Simulation summary

r2SCAN gives Sc_{Al} in CsCl-type RuAl (remark: not checked against measurements) an isotropic principal value of the elastic dipole (positive if it expands the crystal) of 8.5 eV.
r2SCAN predicts that S_{Co} in fluorite-type CoSi₂ (remark: not checked against measurements) has an isotropic principal value of the elastic dipole (positive if it expands the crystal) of 11.1 eV.
RPBE gives Si_{Ir} in Ir (remark: the same calculation in PBEsol missed its lab check) an isotropic principal value of the elastic dipole (positive if it expands the crystal) of -3.6 eV.
HSE06 gives Mnᵢ in zincblende SiGe (ordered alloy, ground-state structure in each charge state) (remark: not checked against measurements) an isotropic principal value of the elastic dipole (positive if it expands the crystal) (charge +2, Fermi level at the valence band top) of 7.4 eV.
PBEsol gives Ga_{Si} in nickel silicide NiSi₂ (Fm-3m) (remark: not checked against measurements) an isotropic principal value of the elastic dipole (positive if it expands the crystal) of 1.1 eV.
HSE06 predicts that V_{N} in zincblende BN (minimum-energy configuration at every charge state) (remark: not checked against measurements) has an isotropic principal value of the elastic dipole (positive if it expands the crystal) (charge +1, Fermi level at the valence band top) of -2.1 eV.
r2SCAN gives P_{Al} in B2 NiAl (remark: not checked against measurements) an isotropic principal value of the elastic dipole (positive if it expands the crystal) of -2.1 eV.
PBEsol gives Heᵢ in Si (in the lowest-lying minimum on its diffusion path) (remark: the same calculation in r2SCAN missed its lab check) an isotropic principal value of the elastic dipole (positive if it expands the crystal) (charge 0) of 2.3 eV.
PBEsol gives V_{Ti} in titanium nitride TiN (remark: not checked against measurements) an isotropic principal value of the elastic dipole (positive if it expands the crystal) of -5.8 eV.
HSE06 gives V_{Mg} in magnesium oxide MgO (minimum-energy configuration at every charge state) (remark: not checked against measurements) an isotropic principal value of the elastic dipole (positive if it expands the crystal) (charge -2, Fermi level at the valence band top) of 4.9 eV.
r2SCAN gives N_{C} in B1 TaC (remark: not checked against measurements) an isotropic principal value of the elastic dipole (positive if it expands the crystal) of -1.0 eV.
r2SCAN gives Si_{Cu} in Cu (remark: the same calculation in PBEsol missed its lab check) an isotropic principal value of the elastic dipole (positive if it expands the crystal) of 0.8 eV.
DD-r2SCAN gives Cr on Si's site in 3C-SiC (F-43m) (in its lowest form at each charge) (remark: not checked against measurements) an isotropic principal value of the elastic dipole (positive if it expands the crystal) (charge 0) of 4.3 eV.
RPBE predicts that Cr_{Ta} in Ta (Im-3m) (remark: the same calculation in PBEsol missed its lab check) has an isotropic principal value of the elastic dipole (positive if it expands the crystal) of -7.3 eV.
DD-r2SCAN gives Ti_{In} in indium phosphide InP (minimum-energy configuration at every charge state) an isotropic principal value of the elastic dipole (positive if it expands the crystal) (charge +1, Fermi level at the valence band top) of -2.7 eV.
PBEsol predicts that Ir_{W} in W (remark: this method missed its lab check) has an isotropic principal value of the elastic dipole (positive if it expands the crystal) of -2.6 eV.
r2SCAN predicts that P_{Ge} in Ge (minimum-energy configuration at every charge state) has an isotropic principal value of the elastic dipole (positive if it expands the crystal) (charge +1, Fermi level at the valence band top) of -1.3 eV.
RPBE predicts that Nᵢ in Ni (in the lowest-lying minimum on its diffusion path) (remark: this method missed its lab check) has an isotropic principal value of the elastic dipole (positive if it expands the crystal) of 8.9 eV.
PBEsol gives Hᵢ in Rh (in the lowest-lying minimum on its diffusion path) (remark: this method missed its lab check) an isotropic principal value of the elastic dipole (positive if it expands the crystal) of 4.5 eV.
HSE06 gives V_{B} in cubic BAs (minimum-energy configuration at every charge state) (remark: the spin is unsure; not checked against measurements) an isotropic principal value of the elastic dipole (positive if it expands the crystal) (charge 0) of -0.4 eV.
PBEsol gives Hᵢ in calcium fluoride CaF₂ (Fm-3m) (in the lowest-lying minimum on its diffusion path) (remark: a rival form or path lies close; not checked against measurements) an isotropic principal value of the elastic dipole (positive if it expands the crystal) (charge -1, Fermi level at the valence band top) of 4.2 eV.
PBEsol gives Znᵢ in gallium arsenide GaAs (in the lowest-lying minimum on its diffusion path) (remark: the same calculation in r2SCAN missed its lab check) an isotropic principal value of the elastic dipole (positive if it expands the crystal) (charge +2, Fermi level at the valence band top) of 8.1 eV.
HSE06 gives Se on C's site in C (Fd-3m) (in its lowest form at each charge) an isotropic principal value of the elastic dipole (positive if it expands the crystal) (charge +2, Fermi level at the valence band top) of 32.9 eV.
PBEsol gives P on Ag's site in Ag (Fm-3m) (remark: this method missed its lab check) an isotropic principal value of the elastic dipole (positive if it expands the crystal) of -0.8 eV.